Computed values

We ran r²SCAN+rVV10 on bis(acetylacetonato)dicarbonylruthenium adsorbed on a-SiO2 (4.1 OH/nm²) (surface cell area 1.45 nm²) (remark: not checked against measurements; one patch of a glass that a learned potential made; the slab has a lower form) and found that its non-dissociative adsorption energy (negative if bound) is -1.33 eV.